Within DFT-r2SCAN, an In atom (bonded to 5 O; 3.37 Å from the defect) at interstitial H (charge -1; as H on metal; nearest metals In at 1.8 Å, In at 2.2 Å, In at 2.8 Å, In at 3.4 Å and In at 3.5 Å) in amorphous In2O3 (a-In2O3) (remark: not checked against measurements; a learned potential made the glass; usually not the lowest form at this charge; without the cell's charged background, about 0.2 eV higher per unit of positive charge; with the core hole its sign may differ) is found to have an initial-state In 1s binding-energy shift (relative to its element's mean in the defect-free film) of -0.37 eV and an initial-state In 1s binding-energy shift (relative to the same atom without the defect) of -0.08 eV. Within DFT-r2SCAN, an In atom (bonded to 5 O; 3.83 Å from the defect) at an O vacancy holding one H (charge +1; as H on metal; the missing O was bonded to 1 In and 2 Zn; nearest metals Zn at 1.9 Å, In at 2.0 Å, Zn at 2.0 Å, In at 3.2 Å and Zn at 3.3 Å) in amorphous indium zinc oxide with an atomic In:Zn ratio of 1:2 (remark: not checked against measurements; a learned potential made the glass; without the cell's charged background, about 0.2 eV higher per unit of positive charge; with the core hole its sign may differ) is found to have an initial-state In 1s binding-energy shift (relative to its element's mean in the defect-free film) of 0.11 eV and an initial-state In 1s binding-energy shift (relative to the same atom without the defect) of 0.08 eV.